Calculated properties

Hf1 O8 Si2 Ti1 in Imm2, #44 was studied in r2SCAN+rVV10 (remark: doubtful: it includes the strain energy of another functional's geometry), where its enthalpy of mixing ΔH_mix from the Immm end members TiSi3O8 and Hf3TiO8 equals 83.10 meV atom⁻¹.